r²SCAN run on Sr2RhZn(11-20) surface (R3m), slab thickness = 8.6 Å (remark: doubtful) finished: density of states within about 0.2 eV of the Fermi level = 0.575 states/eV per atom
r²SCAN run on BaY3Ru (P63/mmc), neutral Ba vacancy, 30-atom cell finished: mean outward shift of the defect site's first shell of neighbours = -0.046 Å, largest shift of a host atom = 0.061 Å